Computed values

Task: estimate the HSE06 hybrid DFT result for Ga on In's site beside a vacancy of Se in free-standing monolayer InSe (remark: such sites, shapes and spins missed their lab check).
Answer: net spin moment (charge +2) 0.0 μB, distance from the Ga atom to its nearest neighbour, Se (charge +2) 2.39 Å, Bader charge of the Ga atom (charge +2) 0.64 e, net spin moment (charge +1) 1 μB, distance from the Ga atom to its nearest neighbour, Se (charge +1) 2.40 Å and Bader charge of the Ga atom (charge +1) 0.62 e

Task: estimate the DFT (PBEsol) result for monoclinic (P21/c) Hf0.75Zr0.25O2 with Y on 12.5% of the cation sites and compensating vacancies on 3.12% of the O sites (stress-free, one quasi-random Hf21Zr7Y4O62 cell).
Answer: mean static permittivity (at fixed strain) 18.5, lowest principal static permittivity (at fixed strain) 16.0, middle principal static permittivity (at fixed strain) 18.9 and highest principal static permittivity (at fixed strain) 20.6

Task: estimate the ωB97M-V/SMD//B3LYP-D4 result for the intermediate in the aqueous cleavage of the Si-Ge bond of Si(GeH3)3-GeH3 (a cluster model of SiGe) by water (helped by H3PO4) (3 further explicit waters, etchant at 1 mol/L, direct path with no adduct; at this point: with the bond broken and a new group on the center).
Answer: intrinsic atomic orbital charge on the central Si 0.58 e, intrinsic atomic orbital charge on the leaving Ge -0.32 e and Si-O Wiberg bond order (new bond) 0.69

Q: What does r2SCAN meta-GGA give for a pair made of a vacant O site and C on the O site in corundum (alumina) (N↑ − N↓ equivalent to 1 μB at q = +1 and 0 μB at q = 0, higher-lying local minimum at q = +1) (remark: such values missed their lab check)?
A: The emission width at 0 K (electron capture at charge +1) is 0.70 eV and the emission width at 0 K (hole capture at charge 0) is 0.72 eV.

Task: estimate the HSE06 on r2SCAN geometries result for an O atom (bonded to 2 Ga and 1 Zn; 3.78 Å from the defect) at interstitial H (charge +1; as a hydroxyl; nearest metals Ga at 2.4 Å, Zn at 2.5 Å, Ga at 2.6 Å, Zn at 3.1 Å and Zn at 3.1 Å) in amorphous Ga-Zn oxide (Ga:Zn = 1:1) (remark: such values missed their lab check; a learned potential made the glass; includes a lasting rearrangement of the glass).
Answer: quadrupole coupling C_Q of ¹⁷O 4.25 MHz

Task: estimate the LAK on r2SCAN geometries result for an O atom (bonded to 3 Ga; 3.97 Å from the defect) at interstitial H (charge +1; as a hydroxyl; nearest metals Ga at 2.5 Å, Zn at 2.5 Å, Zn at 2.8 Å, Ga at 3.0 Å and Zn at 3.3 Å) in amorphous Ga-Zn oxide (Ga:Zn = 1:2) (remark: such values missed their lab check; a learned potential made the glass; includes a lasting rearrangement of the glass).
Answer: quadrupole coupling C_Q of ¹⁷O 5.97 MHz

Task: estimate the DD-PBE0 on HSE06 geometries result for Y on the Zr site in ordered Hf0.5Zr0.5O2 in Pc (polar orthorhombic phase, Hf and Zr in alternate (001) planes, charge +1, spin 1, about C1 symmetry, nucleus: Hf with 7 O at 2.05 to 2.22 Å, 3.69 Å from the atom with the most spin) (remark: a lower, rearranged state exists).
Answer: net spin on the atom (in its Voronoi cell) -0.018 electrons

Task: estimate the r2SCAN meta-GGA result for a Zn atom (bonded to 4 O; 3.29 Å from the defect) at interstitial H (charge +1; as a hydroxyl; nearest metals Zn at 2.5 Å, Zn at 2.5 Å, Zn at 2.5 Å, In at 2.7 Å and In at 2.8 Å) in amorphous In-Zn oxide (In:Zn = 1:1) (remark: not checked against measurements; a learned potential made the glass; includes a lasting rearrangement of the glass; without the cell's charged background, about 0.2 eV higher per unit of positive charge; with the core hole its sign may differ).
Answer: initial-state Zn 1s binding-energy shift (relative to its element's mean in the defect-free film) 0.22 eV and initial-state Zn 1s binding-energy shift (relative to the same atom without the defect) 0.12 eV

Q: What does BEEF-vdW on rev-vdW-DF2 geometries give for an ordered monolayer of the amine C8H19N (R-NH2 → RNH2*, R = octyl) on bare (110) surface of RuO2 (surface density 3.4 molecules per nm², 2 in each cell) (remark: this kind of calculation missed its lab check; r2SCAN+rVV10's magnetism here may be an artefact; such changes were mostly too negative; without spin, though the layer may be magnetic)?
A: The change in work function on coating is -1.86 eV.

Q: What does rev-vdW-DF2 give for Mo substituting for one Ti atom 2.8 Å beneath the Si/Ti-terminated (131) surface of C54 TiSi2 (indices refer to a cell with a < b < c) (remark: this method missed its lab check on pure metals)?
A: The substitution energy (Mo taken from solid Mo, Ti returned to solid Ti) is 0.29 eV and the segregation energy (from the like site 4.6 Å deep, negative if this site is favored) is 0.06 eV.

Task: estimate the ωB97M-V//ωB97X-D3(BJ) result for the gas-phase dissociation PMe2(NiPr2)⁺ → PMe2⁺ + NiPr2 (remark: not checked against measurements).
Answer: dissociation energy at 0 K 3.69 eV

Q: What does HSE06-D3(BJ)//r2SCAN+rVV10 give for the etch step (*N)2(*NH)SiCl + Cl2(g) → (*N)(*NH)SiCl2 + *NCl (Cl2 breaking the Si-N back bond (to *N)) on NH2/NH-terminated β-Si3N4(0001) (6.0 NH2/nm², 6.0 NH/nm²) (cell area 1.50 nm²) (remark: r2SCAN+rVV10 missed its lab check on barriers; a lower path may exist)?
A: The activation barrier (from the adsorbed state) is 3.63 eV, the transition-state energy (relative to the separated reactants) is 3.07 eV, the reverse barrier (from an intermediate) is 0.77 eV and the overall barrier (largest rise from any state to a later one) is 3.63 eV.